With LAK on r2SCAN geometries, we obtain for a Ga atom (bonded to 4 O at 1.80 to 1.87 Å) in InGaZnO4 in the amorphous state (defect-free, quenched sample 3) (remark: such values missed their lab check; a learned potential made the glass) a quadrupole coupling C_Q of ⁷¹Ga of 16.5 MHz.
With HSE06 on r2SCAN geometries, we obtain for a Ga atom (bonded to 4 O; 3.58 Å from the defect) at interstitial H (charge +1; as a hydroxyl; nearest metals Zn at 2.5 Å, In at 2.7 Å, Zn at 2.8 Å, Ga at 3.0 Å and Zn at 3.0 Å) in amorphous In-Ga-Zn oxide (In:Ga:Zn = 1:3:2) (remark: such values missed their lab check; a learned potential made the glass) a quadrupole coupling C_Q of ⁷¹Ga of 8.9 MHz.
Calculations on a Ga atom (bonded to 4 O; 3.25 Å from the defect) at an O vacancy holding one H (charge -1; as H on metal; the missing O was bonded to 2 Ga and 1 Zn; nearest metals Ga at 1.2 Å, Ga at 1.8 Å, Zn at 2.5 Å, Ga at 3.3 Å and Ga at 3.3 Å) in gallium zinc oxide (amorphous, 5 Ga per 1 Zn) with LAK on r2SCAN geometries (remark: such values missed their lab check; a learned potential made the glass; metals trap two of the electrons, and in HSE06 such forms are almost never as stable as charge +1) yield a quadrupole coupling C_Q of ⁷¹Ga of 8.9 MHz.
Calculations on a Ga atom (bonded to 5 O; 3.80 Å from the defect) at interstitial H (charge +1; as a hydroxyl; nearest metals Ga at 2.4 Å, Ga at 2.5 Å, Ga at 3.0 Å, Ga at 3.3 Å and Ga at 3.4 Å) in Ga2O3 in the amorphous state with LAK on r2SCAN geometries (remark: such values missed their lab check; a learned potential made the glass) yield a quadrupole coupling C_Q of ⁷¹Ga of -7.6 MHz.
With HSE06 on r2SCAN geometries, we obtain for a Ga atom (bonded to 4 O; 3.25 Å from the defect) at an O vacancy holding one H (charge -1; as H on metal; the missing O was bonded to 1 In, 1 Ga and 1 Zn; nearest metals Ga at 2.1 Å, Zn at 2.3 Å, Zn at 3.1 Å, In at 3.4 Å and Zn at 3.5 Å) in amorphous 1:3:6 indium-gallium-zinc oxide (remark: such values missed their lab check; a learned potential made the glass; it may ionize in a larger cell; metals trap two of the electrons, and in HSE06 such forms are almost never as stable as charge +1) a quadrupole coupling C_Q of ⁷¹Ga of -11.8 MHz.
Calculations on a Ga atom (bonded to 4 O at 1.82 to 1.94 Å) in amorphous 1:2:1 indium-gallium-zinc oxide (defect-free, quenched sample 3) with r2SCAN with semicore states (remark: such values missed their lab check; a learned potential made the glass) yield a quadrupole coupling C_Q of ⁷¹Ga of 21.7 MHz.
With LAK on r2SCAN geometries, we obtain for a Ga atom (bonded to 5 O; 3.24 Å from the defect) at an O vacancy holding one H (charge -1; as H on metal; the missing O was bonded to 3 In; nearest metals In at 1.7 Å, In at 1.9 Å, In at 2.4 Å, Ga at 3.4 Å and In at 3.4 Å) in indium gallium oxide (amorphous, 1 In per 1 Ga) (remark: such values missed their lab check; a learned potential made the glass; metals trap two of the electrons, and in HSE06 such forms are almost never as stable as charge +1) a quadrupole coupling C_Q of ⁷¹Ga of 18.3 MHz.
With r²SCAN, we obtain for a Ga atom (bonded to 4 O; 3.16 Å from the defect) at an O vacancy holding two H (charge +2; as one H on metal and a hydroxyl; the missing O was bonded to 3 Ga; nearest metals Ga at 1.6 Å, Ga at 2.0 Å, Ga at 2.3 Å, Zn at 3.1 Å and Ga at 3.2 Å) in gallium zinc oxide (amorphous, 2 Ga per 1 Zn) (remark: such values missed their lab check; a learned potential made the glass) a quadrupole coupling C_Q of ⁷¹Ga of 18.3 MHz and a field-gradient asymmetry η of 0.13.